Computed values

Calculations on nitrogen atoms inserted at random interstitial positions in Cu [Fm-3m, cubic] (2.9 per 100 lattice sites, atoms at rest, averaged over directions) with PBEsol + Kubo-Greenwood (remark: not checked against measurements) yield a residual resistivity of 26.3 μΩ cm and a residual resistivity per defect concentration of 9.1 μΩ cm per % of sites.
Calculations on antisite disorder in Ti3Al [P63/mmc] (long-range order parameter 0.00, where 1 is ordered and 0 random, atoms at rest, averaged over directions) with LDA + Kubo-Greenwood on PBEsol geometries (remark: not checked against measurements) yield a residual resistivity of 173 μΩ cm.
Calculations on nitrogen atoms inserted at random interstitial positions in WSi<sub>2</sub> [I4/mmm, tetragonal] (5.8 per 100 lattice sites, atoms at rest, averaged over directions) with r²SCAN + Kubo-Greenwood on PBEsol geometries (remark: not checked against measurements; the cells have too few levels near the Fermi level for a sure extrapolation; the true value may be far higher, owing to localization; the host has few or slow carriers, so it may be off severalfold) yield a residual resistivity of 391 μΩ cm and a residual resistivity per defect concentration of 67 μΩ cm per % of sites.
Calculations on oxygen atoms randomly occupying nitrogen lattice sites in Mo<sub>2</sub>N [I4<sub>1</sub>/amd, tetragonal] (3.1 per 100 lattice sites, or 9% of the N sites, atoms at rest, averaged over directions) with LDA + Kubo-Greenwood on PBEsol geometries (remark: not checked against measurements; the extrapolation to zero broadening is over 20% unsure; may be somewhat high, as the method gives the perfect crystal a resistivity too; the perfect host distorts too; even the perfect host changes shape in PBEsol, so it may not keep this structure) yield a residual resistivity of 21.6 μΩ cm and a residual resistivity per defect concentration of 6.9 μΩ cm per % of sites.
Calculations on randomly placed Al atoms on Ta sites in TaN [P-6m2] (5.9 per 100 lattice sites, or 12% of the Ta sites, atoms at rest, averaged over directions) with PBEsol + Kubo-Greenwood (remark: not checked against measurements; unreliable and perhaps mostly an artifact, as the method gives even the perfect crystal a sizable resistivity; the host has few or slow carriers, so it may be off severalfold) yield a residual resistivity of 408 μΩ cm and a residual resistivity per defect concentration of 69 μΩ cm per % of sites.
With LDA + Kubo-Greenwood on PBEsol geometries, we obtain for the amorphous phase of Ru<sub>20</sub>Si<sub>80</sub> (melt-quenched, atoms at rest) (remark: the same calculation in r2SCAN missed its lab check on glasses; the true value may be far higher, owing to localization; such Si-rich glasses come out far too low; not fully relaxed; a learned potential made the glass) a residual resistivity of 330 μΩ cm.
Calculations on oxygen atoms inserted at random interstitial positions in Mo<sub>3</sub>Al [Pm-3n, cubic] (6.2 per 100 lattice sites, atoms at rest, averaged over directions) with LDA + Kubo-Greenwood on PBEsol geometries (remark: not checked against measurements) yield a residual resistivity of 103 μΩ cm and a residual resistivity per defect concentration of 16 μΩ cm per % of sites.
With r²SCAN + Kubo-Greenwood on PBEsol geometries, we obtain for randomly distributed Si vacancies in TaSi<sub>2</sub> [P6<sub>2</sub>22, hexagonal] (12.2 per 100 lattice sites, or 18% of the Si sites, atoms at rest, averaged over directions) (remark: not checked against measurements) a residual resistivity of 196 μΩ cm and a residual resistivity per defect concentration of 16 μΩ cm per % of sites.
With LDA + Kubo-Greenwood on PBEsol geometries, we obtain for hydrogen atoms inserted at random interstitial positions in W [Im-3m, cubic] (3.0 per 100 lattice sites, atoms at rest, averaged over directions) (remark: not checked against measurements; the extrapolation to zero broadening is over 20% unsure) a residual resistivity of 2.0 μΩ cm and a residual resistivity per defect concentration of 0.67 μΩ cm per % of sites.
With PBEsol + Kubo-Greenwood, we obtain for scandium atoms randomly occupying aluminum lattice sites in Al<sub>3</sub>Sc [Pm-3m, cubic] (5.8 per 100 lattice sites, or 8% of the Al sites, atoms at rest, averaged over directions) (remark: not checked against measurements) a residual resistivity of 87.6 μΩ cm and a residual resistivity per defect concentration of 15 μΩ cm per % of sites.
Calculations on randomly placed interstitial O atoms in Mo [Im-3m] (3.0 per 100 lattice sites, atoms at rest, averaged over directions) with PBEsol + Kubo-Greenwood (remark: not checked against measurements) yield a residual resistivity of 21.9 μΩ cm and a residual resistivity per defect concentration of 7.3 μΩ cm per % of sites.
Calculations on the amorphous phase of Rh<sub>65</sub>Al<sub>35</sub> (melt-quenched, atoms at rest) with r²SCAN + Kubo-Greenwood on PBEsol geometries (remark: this method missed its lab check on glasses; a learned potential made the glass) yield a residual resistivity of 138 μΩ cm.
Calculations on aluminum atoms randomly occupying zirconium lattice sites in ZrN [Fm-3m, cubic] (12.0 per 100 lattice sites, or 24% of the Zr sites, atoms at rest, averaged over directions) with PBEsol + Kubo-Greenwood (remark: not checked against measurements) yield a residual resistivity of 72.3 μΩ cm and a residual resistivity per defect concentration of 6.0 μΩ cm per % of sites.
Calculations on boron atoms randomly occupying carbon lattice sites in WC [P-6m2, hexagonal] (11.8 per 100 lattice sites, or 24% of the C sites, atoms at rest, averaged over directions) with r²SCAN + Kubo-Greenwood on PBEsol geometries (remark: not checked against measurements; the extrapolation to zero broadening is over 20% unsure) yield a residual resistivity of 30.5 μΩ cm and a residual resistivity per defect concentration of 2.6 μΩ cm per % of sites.
Calculations on amorphous Cu80Si20 (melt-quenched, atoms at rest) with PBEsol + Kubo-Greenwood (remark: the same calculation in r2SCAN missed its lab check on glasses; over 15% unsure, as the sampled cells differ; a learned potential made the glass) yield a residual resistivity of 89.2 μΩ cm.
With r²SCAN + Kubo-Greenwood on PBEsol geometries, we obtain for randomly placed Cl atoms on N sites in Ta2N [P-3m1] (12.1 per 100 lattice sites, or 36% of the N sites, atoms at rest, averaged over directions) (remark: not checked against measurements; the lattice partly rebuilt itself on relaxing; a cell changed shape, which a film might not allow; not fully relaxed) a residual resistivity of 169 μΩ cm and a residual resistivity per defect concentration of 14 μΩ cm per % of sites.
With r²SCAN + Kubo-Greenwood on PBEsol geometries, we obtain for randomly distributed Al vacancies in Al<sub>5</sub>Mo [R-3c, rhombohedral] (6.2 per 100 lattice sites, or 8% of the Al sites, atoms at rest, averaged over directions) (remark: not checked against measurements; many defects may have changed form on relaxing) a residual resistivity of 119 μΩ cm and a residual resistivity per defect concentration of 19 μΩ cm per % of sites.
With PBEsol + Kubo-Greenwood, we obtain for aluminum atoms randomly occupying iridium lattice sites in Ir [Fm-3m, cubic] (2.9 per 100 lattice sites, atoms at rest, averaged over directions) (remark: not checked against measurements; spin-orbit coupling, which is left out, would probably raise it) a residual resistivity of 11.2 μΩ cm and a residual resistivity per defect concentration of 3.9 μΩ cm per % of sites.
With LDA + Kubo-Greenwood on PBEsol geometries, we obtain for aluminum atoms randomly occupying zirconium lattice sites in ZrAl [Cmcm, orthorhombic] (6.2 per 100 lattice sites, or 12% of the Zr sites, atoms at rest, averaged over directions) (remark: not checked against measurements) a residual resistivity of 140 μΩ cm and a residual resistivity per defect concentration of 22 μΩ cm per % of sites.
With PBEsol + Kubo-Greenwood, we obtain for antisite disorder in Al3Zr [Pm-3m] (long-range order parameter 0.74, where 1 is ordered and 0 random, atoms at rest, averaged over directions) (remark: not checked against measurements) a residual resistivity of 107 μΩ cm.
With LDA + Kubo-Greenwood on PBEsol geometries, we obtain for gold atoms randomly occupying aluminum lattice sites in AuAl<sub>2</sub> [Fm-3m, cubic] (5.8 per 100 lattice sites, or 9% of the Al sites, atoms at rest, averaged over directions) (remark: not checked against measurements; spin-orbit coupling, which is left out, would probably raise it) a residual resistivity of 17.1 μΩ cm and a residual resistivity per defect concentration of 2.9 μΩ cm per % of sites.
Calculations on the amorphous phase of Ru<sub>20</sub>Al<sub>80</sub> (melt-quenched, atoms at rest) with PBEsol + Kubo-Greenwood (remark: the same calculation in r2SCAN missed its lab check on glasses; a learned potential made the glass) yield a residual resistivity of 212 μΩ cm.
Calculations on chlorine atoms randomly occupying iridium lattice sites in IrAl [Pm-3m, cubic] (2.8 per 100 lattice sites, or 6% of the Ir sites, atoms at rest, averaged over directions) with LDA + Kubo-Greenwood on PBEsol geometries (remark: not checked against measurements; spin-orbit coupling, which is left out, would probably raise it; many defects may have changed form on relaxing) yield a residual resistivity of 82.5 μΩ cm and a residual resistivity per defect concentration of 29 μΩ cm per % of sites.
Calculations on antisite disorder in NiSi2 [Fm-3m] (long-range order parameter 0.74, where 1 is ordered and 0 random, atoms at rest, averaged over directions) with LDA + Kubo-Greenwood on PBEsol geometries (remark: not checked against measurements) yield a residual resistivity of 94.6 μΩ cm.